r2SCAN meta-GGA gives S at the asymmetric 52.2° grain boundary (3 -4 0)/(2 -11 10) (Σ75) in bcc Mo (lowest arrangement found, 1.34 solute atoms per nm²) a shortest S-Mo distance of 2.32 Å, a mean Bader charge of the S solute atoms of -1.23 e and a mean Voronoi volume of the S solute atoms of 13.3 Å³.

r2SCAN meta-GGA predicts that a Ti dopant on a Hf site in ordered Hf0.5Zr0.5O2 (space group Pc) (an ordered alloy, in its lowest form at each charge) (remark: not checked against measurements) has a transition level above valence band (0/-1) of 3.28 eV, a pressure coefficient of the transition level's height above the valence band (0/-1) of 19 meV/GPa and a pressure coefficient of the transition level's depth below the conduction band (0/-1) of -6 meV/GPa.

DD-r2SCAN gives a H interstitial defect next to a Ga vacancy in monoclinic Ga2O3 (in its lowest form at each charge) (remark: not checked against measurements) a relaxation volume (charge -1, Fermi level at the valence band top) of -2.9 Å³ and a relaxation volume (charge -1, Fermi level at the conduction band bottom) of -10.1 Å³.

r2SCAN meta-GGA predicts that interstitial H in amorphous In-Ga-Zn oxide (In:Ga:Zn = 1:1:2) (charge -1, as a hydroxyl whose O is bonded to Zn at 2.06 Å, Zn at 2.13 Å, In at 2.32 Å, with the next O 2.91 Å from H) (remark: a learned potential made the glass; this method's wavenumbers just missed their lab check) has a harmonic O-H stretch wavenumber of 3733 cm-1, a O-H bond length of 0.967 Å and a Bader charge of H of 0.58 e.

rev-vdW-DF2 predicts that Ti incorporated at one Si lattice site in the uppermost plane of the Si-terminated (111) facet of C54 TiSi2 (axes a < b < c, Ti relaxes off the site) (remark: this method missed its lab check on pure metals; the clean surface is partly reconstructed) has a substitution energy (Ti taken from solid Ti, Si returned to solid Si) of 0.89 eV and a segregation energy (from the like site 4.4 Å deep, negative if this site is favored) of 0.10 eV.

r2SCAN on r2SCAN+rVV10 geometries predicts that an unsupported (111) nanosheet comprising 3 cationic layers of orthorhombic Pca21-ZrO2 (polar axis c, with 4 × (O replaced by 2 F) on each face per 46 Å² cell) (remark: not checked against measurements; it may have no barrier to the lower form; only metastable) has a vacuum level at the polarization's positive face minus that at its negative face of -0.52 eV.

RPBE//rev-vdW-DF2 predicts that the reaction RuCp2(g) → Ru(s) + 5 C2H2(g) (remark: this method missed its lab check, putting depositions too far uphill) has an electronic reaction energy of 9.69 eV, a reaction free energy with each gas at 1 bar (200 °C) of 5.86 eV, a reaction free energy with each gas at 1 bar (300 °C) of 5.15 eV and a reaction free energy with each gas at 1 bar (400 °C) of 4.44 eV.

rev-vdW-DF2//r2SCAN+rVV10 gives the reaction Mo(CO)6 → Mo(CO)5* + CO at a full inhibitor layer of hexafluoroacetylacetone (enol) (bound by Hhfac + OH* → C5HO2F6* + H2O; 2.7 per nm²), less one molecule per cell, on amorphous Al2O3 with 7.2 OH per nm² (1.11 nm² cell) (remark: not checked against measurements; one patch of a glass that a learned potential made; the slab has a lower form) a reaction energy (from the separated reactants to the adsorbed products) of 1.48 eV and a reaction energy (from the separated reactants to the separated products) of 1.21 eV.

transition-state theory on rev-vdW-DF2//r2SCAN+rVV10 gives the reaction Ru(tmm)(CO)3 → Ru(tmm)(CO)2* + CO* (Ru(tmm)(CO)3 = tricarbonyl(trimethylenemethane)ruthenium) at a full inhibitor layer of hexanethiol (bound by HexSH → C6H13S* + ½ H2; 5.6 per nm²), less one molecule per cell, on bare TiN(100) slab (1.78 nm² cell, gas at 10 Pa) (remark: not checked against measurements; a higher saddle may lie on the way; from a constrained structure, not a true saddle; its electronic state is in doubt; with estimated vibrations) a log10 of the rate constant of the reaction from the adsorbed state in s⁻¹ (250 °C) of -13.3.

r2SCAN+rVV10 gives lanthanum-doped wurtzite GaN (16.7% of cation sites) ((0001) film at 0% biaxial strain, one quasi-random Ga40La8N48 cell, uniform polarization reversal through the layered hexagonal structure) a volume per cation site (at the transition state) of 26.09 Å³, a c/a ratio (at the transition state) of 1.657 and a calculated band gap (at the transition state) of 1.33 eV.

HSE06-D3(BJ)//r2SCAN+rVV10 gives the reaction O-H* + Hf(NMe2)4 → O-Hf(NMe2)3* + HNMe2 (Hf(NMe2)4 = tetrakis(dimethylamido)hafnium) at a full inhibitor layer of aniline (bound by aniline + OH* → C6H6N* + H2O; 4.3 per nm²) on amorphous InGaZnO4 with 6.9 OH per nm² (1.16 nm² cell) (remark: not checked against measurements; its electronic state is in doubt; may be too low, as electrons probably enter the slab's coarsely sampled conduction band; one patch of a glass that a learned potential made; the slab has a lower form) a reaction energy (from the separated reactants to the adsorbed products) of 2.50 eV and a reaction energy (from the separated reactants to the separated products) of 1.60 eV.

DFT (PBEsol) predicts that the Σ49 (853)[-111] symmetric tilt grain boundary in bcc W (remark: not checked against measurements) has a work of separation of 5.31 J/m².

RPBE + dilute-defect thermodynamics predicts that Ni5Al3 (space group Cmmm) (0.2 at.% excess Ni, with the a axis shorter than b) (remark: the same calculation in r2SCAN missed its lab check on diffusion in compounds; a lower form of the defect may exist) has an effective activation energy at 300 °C of diffusion by the Ni antisite-vacancy pair, formation plus migration (along c) of 2.47 eV.

LAK on r2SCAN geometries gives an O atom (of a hydroxyl; neighbours In at 2.24 Å (which has 5 O), In at 2.25 Å (6 O), In at 2.37 Å (6 O); H at 0.993 Å; 0.99 Å from the defect) at interstitial H (charge -1; as a hydroxyl; nearest metals In at 2.6 Å, In at 2.8 Å, In at 2.9 Å, Ga at 3.0 Å and In at 3.1 Å) in non-crystalline In–Ga–Zn oxide with [In]:[Ga]:[Zn] = 2:2:1 (remark: such values missed their lab check; a learned potential made the glass; the structure isn't a minimum in HSE06; metals trap two of the electrons, and in HSE06 such forms are almost never as stable as charge +1; includes a lasting rearrangement of the glass; the sign means little, as η is near 1) a quadrupole coupling C_Q of ¹⁷O of 5.26 MHz and a field-gradient asymmetry η of 0.98.

HSE06 hybrid DFT gives a Li dopant on a Hf site in monoclinic HfO2 (net spin 3 μB at charge +2 and 2 μB at charge +1) (remark: the same atoms are lower as another defect; the spin is unsure; such values missed their lab check) an effective phonon energy (charge +2, along the +2/+1 configuration coordinate) of 25 meV, a relaxation energy (charge +1, from the geometry of charge +2) of 1.25 eV, a Huang Rhys factor (charge +1, from the geometry of charge +2) of 37, an effective phonon energy (charge +1, along the +2/+1 configuration coordinate) of 29 meV and an emission width at 0 K (electron capture at charge +2) of 0.54 eV.

DD-r2SCAN gives a Fe interstitial defect in zinc-blende Si0.5Ge0.5 (space group F-43m) (an ordered alloy, in its lowest form at each charge) (remark: not checked against measurements) a transition level above valence band (+1/0) of 0.43 eV, a pressure coefficient of the transition level's height above the valence band (+1/0) of -27 meV/GPa and a pressure coefficient of the transition level's depth below the conduction band (+1/0) of 10 meV/GPa.

r2SCAN ΔSCF on HSE06 geometries gives an O atom (bonded to 2 Si at 1.61 to 1.62 Å with an angle of 140°; 6.2 Å into the amorphous SiO2 from the interface) in a stack of β-phase Ga2O3(010) with an amorphous SiO2 overlayer (remark: atoms' shifts narrowly missed their lab check; one small model of the interface; includes this model's interface dipole) a core-level O 1s binding-energy shift (relative to the mean line inside the β-Ga2O3) of 1.06 eV.

optB86b-vdW on r2SCAN geometries gives vacancy-mediated Co diffusion in TaC (space group Fm-3m) (on C's site, paired with a vacancy of C) (remark: not checked against measurements; activation energies built on it missed their lab check) a migration barrier (in all three dimensions) of 2.59 eV and a top of the highest hop in which the guest moves (above the lowest guest-vacancy pair) of 1.86 eV.

r2SCAN+rVV10 predicts that a pseudomorphic Hf overlayer on clean ZrN(100) has a biaxial misfit strain (positive if stretched) (against fcc (100) at the same volume per atom) of 2.8 %.

RPBE//rev-vdW-DF2 gives the elementary step TaF5(ads) + H(ads) → TaF4(ads) + HF(ads) on the Al-terminated (110) surface of Al3Ta (remark: this method puts whole depositions too far uphill) a reaction energy (each species adsorbed separately) of 0.87 eV.

RPBE on rescaled rev-vdW-DF2 geometries gives F at a subsurface interstitial site of Si-terminated Mo3Si(110) (1.5 F atoms/nm², most stable site 2.15 to 4.3 Å deep) (remark: the same calculation in rev-vdW-DF2 missed its lab check on pure metals) an absorption energy (F taken from gaseous HF minus ½ H2, negative if exothermic) of 4.64 eV and an energy relative to F on the surface of 5.61 eV.

r2SCAN on HSE06 geometries gives an In vacancy in ZB InP (charge -2, spin 1/2, about C3v symmetry, nucleus: In with 4 P at 2.51 to 2.59 Å, 4.9 Å from the atom with the most spin, mean of 6 alike) a net spin on the atom (in its Voronoi cell) of 0.000 electrons.

r2SCAN+rVV10 + harmonic transition-state theory on rescaled r2SCAN geometries and vibrations predicts that F_i migration in NiAl (space group Pm-3m) (under 1 bar each of HF and H2, as if the solution stayed dilute and no compound formed) (remark: not checked against measurements) has a log10 of the permeability in atoms/(m s) (100 °C) of -25.0, a log10 of the permeability in atoms/(m s) (400 °C) of -5.8 and a log10 of the permeability in atoms/(m s) (800 °C) of 3.2.

LAK on r2SCAN geometries gives an In atom (neighbours O at 2.14, 2.15, 2.17, 2.17 and 2.45 Å; nearest metal Ga at 3.16 Å; 2.24 Å from the defect) at an O vacancy (charge +1; the missing O was bonded to 3 In and 1 Zn; nearest metals In at 2.1 Å, Zn at 2.2 Å, In at 2.2 Å, In at 2.6 Å and Ga at 3.3 Å) in non-crystalline In–Ga–Zn oxide with [In]:[Ga]:[Zn] = 2:1:1 (remark: a learned potential made the glass; it may ionize in a larger cell; this form is never the stable one in HSE06) a net s spin on the atom (in its PAW sphere) of 0.045 electrons, a net p spin on the atom (in its PAW sphere) of 0.022 electrons and a net d spin on the atom (in its PAW sphere) of 0.004 electrons.